Computed values

tetragonal CoNa₂P₂O₇ in P4₂/mnm, #136 by r2SCAN+U and HSE06 (remark: has imaginary modes) -> clamped-ion dielectric permittivity ε(∞) 2.41, RI 1.55, linear birefringence 0.087, below-gap reflectance 0.047, electronic polarizability 11.8 Å³ per formula unit, frequency of the highest polar LO mode 1227 cm^-1
monoclinic C₂H₃MnN₉O in P2₁/c, #14 by DFT-HSE06 -> clamped-ion dielectric permittivity ε(∞) 3.00, RI 1.73, linear birefringence 0.285, below-gap reflectance 0.072, electronic polarizability 14.9 Å³ per formula unit
niocalite (NbCa₇Si₄O₁₇F) by DFT-r2SCAN -> clamped-ion dielectric permittivity ε(∞) 2.99, ε_ion 8.37, RI 1.73, linear birefringence 0.018, below-gap reflectance 0.071, electronic polarizability 37.3 Å³ per formula unit
La2SnS5 in Pbam by DFT-r2SCAN -> clamped-ion dielectric permittivity ε(∞) 9.84, ε_ion 14.7, RI 3.14, linear birefringence 0.218, below-gap reflectance 0.267, electronic polarizability 32.5 Å³ per formula unit
SrCoF6 in C2/m by r2SCAN+U and HSE06 (remark: has imaginary modes) -> clamped-ion dielectric permittivity ε(∞) 2.75, RI 1.66, linear birefringence 0.079, below-gap reflectance 0.061, electronic polarizability 8.54 Å³ per formula unit, frequency of the highest polar LO mode 706 cm^-1
monoclinic Ir₂SnS₅ in P2/m, #10 by r2SCAN and r2SCAN+rVV10 -> clamped-ion dielectric permittivity ε(∞) 10.1, ε_ion 2.04, RI 3.18, linear birefringence 0.505, below-gap reflectance 0.272, electronic polarizability 27.8 Å³ per formula unit
rhombohedral PbCs₄Br₆ by r2SCAN and r2SCAN+rVV10 -> clamped-ion dielectric permittivity ε(∞) 3.01, ε_ion 4.11, RI 1.74, linear birefringence 0.011, below-gap reflectance 0.072, electronic polarizability 44.1 Å³ per formula unit
rhombohedral PtMgSr₂O₆ in R-3, #148 by DFT-HSE06 -> clamped-ion dielectric permittivity ε(∞) 11.0, RI 3.32, linear birefringence 0.290, below-gap reflectance 0.289, electronic polarizability 22.6 Å³ per formula unit
monoclinic AgAlS₂O₈ in C2/m, #12 by DFT-HSE06 -> clamped-ion dielectric permittivity ε(∞) 2.60, RI 1.61, linear birefringence 0.023, below-gap reflectance 0.055, electronic polarizability 12.0 Å³ per formula unit
triclinic Hf₃Lu₄O₁₂ in P-1, #2 by DFT-r2SCAN -> clamped-ion dielectric permittivity ε(∞) 4.15, ε_ion 13.7, RI 2.04, linear birefringence 0.046, below-gap reflectance 0.117, electronic polarizability 29.4 Å³ per formula unit
orthorhombic PtBa₂O₃ in Immm, #71 by DFT-r2SCAN (remark: has imaginary modes) -> clamped-ion dielectric permittivity ε(∞) 5.31, RI 2.30, linear birefringence 0.211, below-gap reflectance 0.156, electronic polarizability 14.9 Å³ per formula unit, frequency of the highest polar LO mode 663 cm^-1
gamma-MnO₂ in C2/m, #12 by DFT-HSE06 -> clamped-ion dielectric permittivity ε(∞) 7.53, RI 2.74, linear birefringence 0.517, below-gap reflectance 0.217, electronic polarizability 4.76 Å³ per formula unit; vs observed: MnO2 (phase not stated): refractive index 2.25 (at 589 nm)
α-Pb₃O₆S by r2SCAN and r2SCAN+rVV10 -> clamped-ion dielectric permittivity ε(∞) 4.35, ε_ion 15.1, RI 2.08, linear birefringence 0.146, below-gap reflectance 0.124, electronic polarizability 20.2 Å³ per formula unit
Ca2MgS3 in P-3m1 by DFT-r2SCAN -> clamped-ion dielectric permittivity ε(∞) 4.75, ε_ion 7.57, RI 2.18, linear birefringence 0.005, below-gap reflectance 0.138, electronic polarizability 16.9 Å³ per formula unit
VO(PO4) in P4/n by r2SCAN and r2SCAN+rVV10 -> clamped-ion dielectric permittivity ε(∞) 4.21, ε_ion 9.21, RI 2.05, linear birefringence 0.437, below-gap reflectance 0.119, electronic polarizability 9.73 Å³ per formula unit
monoclinic Ta₄Cu₂O₁₁ in C2/c, #15 by DFT-r2SCAN -> clamped-ion dielectric permittivity ε(∞) 5.86, ε_ion 57.3, RI 2.42, linear birefringence 0.144, below-gap reflectance 0.173, electronic polarizability 30.8 Å³ per formula unit
cubic Ga₆Ba₄O₁₂S in I-43m, #217 by DFT-HSE06 -> clamped-ion dielectric permittivity ε(∞) 2.89, RI 1.70, linear birefringence 0.000, below-gap reflectance 0.067, electronic polarizability 42.4 Å³ per formula unit
Hg3BeTe4 in I-42m by r2SCAN and r2SCAN+rVV10 -> clamped-ion dielectric permittivity ε(∞) 11.6, ε_ion 7.59, RI 3.41, linear birefringence 0.088, below-gap reflectance 0.299, electronic polarizability 46.2 Å³ per formula unit
hexagonal Mo₂Cs₃O₆F₃ in P6₃/mmc, #194 by DFT-HSE06 -> clamped-ion dielectric permittivity ε(∞) 2.63, RI 1.62, linear birefringence 0.080, below-gap reflectance 0.056, electronic polarizability 22.9 Å³ per formula unit
triclinic VCuO₃F in P-1, #2 by DFT-HSE06 -> clamped-ion dielectric permittivity ε(∞) 4.92, RI 2.22, linear birefringence 0.315, below-gap reflectance 0.143, electronic polarizability 8.84 Å³ per formula unit
triclinic CaNaP₃O₉ in P-1, #2 by DFT-HSE06 -> clamped-ion dielectric permittivity ε(∞) 2.44, RI 1.56, linear birefringence 0.028, below-gap reflectance 0.048, electronic polarizability 13.5 Å³ per formula unit
trigonal CdMgTe₂ in P3m1, #156 by DFT-HSE06 -> clamped-ion dielectric permittivity ε(∞) 7.55, RI 2.75, linear birefringence 0.123, below-gap reflectance 0.217, electronic polarizability 20.2 Å³ per formula unit
ZnGeAsP in Cc by DFT-r2SCAN -> clamped-ion dielectric permittivity ε(∞) 11.8, ε_ion 1.63, RI 3.44, linear birefringence 0.070, below-gap reflectance 0.302, electronic polarizability 15.8 Å³ per formula unit
tetragonal La₂GeMoO₈ in I-4, #82 by DFT-HSE06 -> clamped-ion dielectric permittivity ε(∞) 4.01, RI 2.00, linear birefringence 0.042, below-gap reflectance 0.112, electronic polarizability 19.6 Å³ per formula unit